* La2RhPd (P4/mmm): HSE calculated band gap 0.0 eV